Calculated properties

Within GGA-PBEsol, Ti2CuAl (Cmmm, orthorhombic) is found to have a theoretical band gap of 0.00 eV.
Within LDA, In2GaSb3 (Cc, monoclinic) (remark: doubtful: it includes the strain energy of another functional's geometry) is found to have a formation energy of -0.10 eV per atom.
Within PET-OMat-S (machine-learned potential), RbKHo2S4 (C2/m, monoclinic) (remark: without LO-TO splitting) is found to have a highest zone-center phonon frequency of 268 cm⁻¹.
Within PBE0@PBE, NaTlO (P63mc, hexagonal) (+1% isotropic strain within the (0001) plane) is found to have a theoretical band gap of 2.44 eV.
La2S3 (Pnma) (+1.5% biaxial strain in the (001) plane) was studied in GGA-PBEsol, where its theoretical band gap equals 0.80 eV. Experimentally, unstrained La2S3 (phase not stated) has a band gap of 2.8 eV.
Within GGA-PBE, Hf3TaC4 (R-3m, rhombohedral) is found to have a density of states within about 0.2 eV of the Fermi level of 0.223 states/eV per atom.
Within LDA, SnWTe4 (P-6m2, hexagonal) (-1.5% isotropic strain within the (0001) plane) is found to have a density of states within about 0.2 eV of the Fermi level of 0.406 states/eV per atom.
Within GGA-PBEsol, copper iron selenide (P3m1, trigonal) (-0.75% isotropic strain within the (0001) plane) is found to have a density of states within about 0.2 eV of the Fermi level of 1.026 states/eV per atom, a mean Fermi velocity of 2.039 10⁵ m/s, a spin polarisation near the Fermi level of -34.57 % and a largest spin moment on one atom of 3.012 μB.
Sr2ZrTiO6 (P4/mmm, tetragonal) was studied in LDA (remark: doubtful), where its mean electron effective mass equals 0.65 electron masses.
Within GFN1-xTB (tight binding), Si5Ge3 (P-43m, cubic) is found to have a volume of 22.8 Å³ per atom.
Ga5SbN4As2 (P3m1, trigonal) was studied in GGA-PBEsol, where its volume equals 15.1 Å³ per atom.
Bi2MnAlO6 (P4/mmm, tetragonal) was studied in GGA-PBE (remark: doubtful), where its net magnetic moment equals 0.34 μB per atom.